crystal, system, functional, Se Bader charge q (ground state) [e], Δq_Bader(Se) relative to the pristine bulk [e]
zinc-blende ZnSe, "In_Zn-V_Zn complex, charge -1, atom: Se with 2 Zn at 2.42 Å and 1 In at 2.53 Å, 2.2 Å from the defect", DFT-r2SCAN, -0.69, 0.11